With dielectric-dependent range-separated hybrid r2SCAN, we obtain for an adatom of Pd on free-standing monolayer 1T-ZrS2 (remark: depends on the cell's size; the defect holds the carrier little better than the perfect sheet does; such values missed their lab check) a transition level above valence band (+2/+1) of 0.29 eV, a transition level below conduction band (+2/+1) of 2.56 eV and a transition level relative to the vacuum level (+2/+1) of -7.21 eV.

Calculations on a nearest-neighbor Se<sub>Si</sub>–Ni<sub>i</sub> pair in elemental silicon-I (ground-state structure at each charge state q) with HSE06 hybrid DFT yield a relaxation volume (charge +2, Fermi level at the valence band top) of 10.8 Å³, a relaxation volume (charge +2, Fermi level at the conduction band bottom) of 5.1 Å³, a slope of the formation energy with tensile biaxial strain in the (001) plane (charge +2, Fermi level at the valence band top, minimum over orientations) of -94 meV/%, a slope of the formation energy with tensile biaxial strain in the (001) plane (charge +2, Fermi level at the valence band top, maximum over orientations) of -62 meV/%, a slope of the formation energy with tensile strain under uniaxial stress along [110] (charge +2, Fermi level at the valence band top, minimum over orientations) of -53 meV/% and a slope of the formation energy with tensile strain under uniaxial stress along [110] (charge +2, Fermi level at the valence band top, maximum over orientations) of -21 meV/%.